Formula	Symmetry	System	Method	Remark	Result
Nb3Mo9S6As2Se16	P31m	two solute atoms near each other	MACE-MPA-0 (machine-learned potential)	doubtful: it includes the strain energy of another functional's geometry	pair interaction energy (negative = attractive) -0.371 eV
CrGa2Sb2	Ibam	(010) slab, d_slab = 17.5 Å	optB86b-vdW	-	work function 4.60 eV
CdZnTe2	P3m1	neutral antisite zinc on the cadmium sublattice, relative to the pure elements, supercell of 36 atoms	GGA-PBEsol	-	formation energy -0.08 eV
NiCuAl	Cmcm	(001) slab, d_slab = 9.5 Å	HSE	doubtful: it includes the strain energy of another functional's geometry	surface energy 1.94 J/m^2
SrCuGaN	P4/nmm	(100) slab, d_slab = 15.0 Å	rev-vdW-DF2	-	work function 2.96 eV
CaY6Se8	Fm-3m	neutral selenium monovacancy (6-fold site), 60-atom supercell	vdW-DF-C09	doubtful	density of states within about 0.4 eV of the Fermi energy 0.361 states/eV per atom
LaAg9Zn3	P-1	magnesium incorporated on the silver sublattice (10-fold site), sublattice concentration 1/18	GGA-PBEsol	-	density of states within about 0.4 eV of the Fermi energy 0.412 states/eV per atom
Co4Ni3	P63/m	-	GGA-PBEsol	-	transverse sound velocity vt of the polycrystalline aggregate 3.440 km s⁻¹; Debye temperature ΘD from the average sound velocity 524.2 K
Cd2Ge2PAs3	C2	Sb substituting for As (site 1 of 2), 1 in 12	GGA-PBEsol	-	computed HOMO-LUMO gap 0.000 eV
AgCuGa4	P4/mmm	magnesium incorporated on the silver sublattice, sublattice concentration 1/4	TM	doubtful: it includes the strain energy of another functional's geometry	substitution energy 0.28 eV
MgZnO2	I41/amd	(001) slab, d_slab = 8.5 Å	rigid-ion Morse (force field)	-	surface energy 1.06 J/m^2
Sr3CoPtO6	R-3c	aluminum incorporated on the platinum sublattice, sublattice concentration 1/4	HSE	-	computed HOMO-LUMO gap 0.572 eV; net spin magnetization integrated over the cell 13 Bohr magnetons; maximum local spin moment 2.838 Bohr magnetons
Sn3SiSe6O2	C222	-	HSE	doubtful	computed band gap 0.40 eV
LiNbO3-type ZnGeO3	-	niobium incorporated on the germanium sublattice, sublattice concentration 1/8	r²SCAN	-	computed widest band gap in the vicinity of the Fermi level 2.680 eV; computed HOMO-LUMO gap 0.000 eV
A15 Nb3Si	-	hafnium incorporated on the niobium sublattice, sublattice concentration 1/24	GGA-PBEsol	-	substitution energy 0.35 eV
rock-salt ScSe	Fm-3m	(110) slab, d_slab = 15.3 Å	HSE	-	density of states within about 0.2 eV of the Fermi energy 0.504 states/eV per atom